formula  space group  case  functional  remark  result
beta-Si₃N₄  P6₃/m  germanium-for-nitrogen substitution, charge +2, spin 1/2, on the N site with 3 Si at a mean 1.73 Å, about C1 symmetry, nucleus: N with 3 Si at 1.68 to 1.75 Å, 3.02 Å from the atom with the most spin  DD-PBE0 on HSE06 geometries  this charge is never the stable one  ¹⁴N isotropic hyperfine coupling constant 18.7 MHz; ¹⁴N anisotropic hyperfine constant b (A∥ = a + 2b) 5.19 MHz; ¹⁴N nuclear quadrupole coupling constant -1.69 MHz; site spin magnetisation (Voronoi-cell integration) 0.095 electrons
GaN  -  iron interstitial defect, charge +1, spin 3/2, about C3v symmetry, nucleus: N with 4 Ga at 1.95 to 2.00 Å, 2.47 Å from the atom with the most spin, mean of 3 alike  HSE06  -  ¹⁴N isotropic hyperfine coupling constant 5.35 MHz; ¹⁴N anisotropic hyperfine constant b (A∥ = a + 2b) 0.77 MHz; ¹⁴N nuclear quadrupole coupling constant -0.34 MHz; η 0.14; site spin magnetisation (Voronoi-cell integration) 0.028 electrons; integrated s spin density inside the atomic PAW sphere 0.005 electrons